First-principles data

| crystal | symmetry | functional | volume [Å³ per atom] |
|---|---|---|---|
| Nb7Au | P4/mmm | PET-OMAD-S (machine-learned potential) | 17.4 |